DFT (PBEsol) run on Ru substituting for Co at the Σ3 (112)[1-10] symmetric tilt grain boundary in fluorite CoSi2, 0.96 solute atoms per nm² (remark: not checked against measurements) finished: E_seg (best site, relative to the matching site in bulk CoSi₂, negative if bound) = -0.95 eV